Calculated properties

scheelite-type NH4IO4, start: r²SCAN by GW (G0W0 from r2SCAN) -> calculated bandgap energy 6.12 eV
rhombohedral BaThS2 (#166) by r2SCAN meta-GGA -> formation energy from the elements -2.15 eV/atom